Computed values

We ran r²SCAN on a neutral Li$_{i}$ center in Ba$_2$LaTaO$_6$ (#148) (30-atom cell, from the pure elements) and found that its E$_f$ is 1.92 eV. We ran LDA on the (010) face of ordered Zr$_{0.5}$Ti$_{0.5}$O$_2$ (#7) (14.8 Å film) and found that its ⟨d$_{NN}$⟩ is 1.901 Å, its slab thickness between the outermost nuclei is 14.26 Å and its smallest interatomic separation is 1.782 Å. We ran PET-OMat-S (machine-learned potential) on SnCSi$_4$ (#8) and found that its bulk modulus is 73 GPa. When the (001) face of Pb (#225) (9.8 Å film) is calculated with EAM (force field), the γ$_{surf}$ is 0.61 J/m^2. Experiment gives Pb (Fm-3m) a mean surface energy of 0.56 J/m² (generally measured just below melting point). We ran RPBE on a neutral V$_{C}$ center in WTiCAl (#160) (28-atom cell, from the pure elements) (remark: doubtful: it includes the strain energy of another functional's geometry) and found that its E$_f$ is 1.89 eV. When the (010) face of Li$_2$PdO$_2$ (#71) (3.8 Å film) is calculated with GGA-PBE, the E$_{vac}$ − E$_{CBM}$ is 2.50 eV. We ran LDA+U on WVO$_4$ (#187) and found that its electronic DOS in a window of about ±0.4 eV centered on the Fermi energy is 0.080 states/eV per atom, its spin polarization near E$_F$ is 44.09 % and its largest single-site spin moment (m$_{max}$) is 1.101 μ_B. We ran r²SCAN on a Ga$_{Si}$ center (site 4 of 5) in ordered Ge$_{0.5}$Si$_{2.5}$N$_4$ (#6) (20% Ga) and found that its total spin magnetic moment of the cell is 1 μ_B and its largest single-site spin moment (m$_{max}$) is 0.402 μ_B.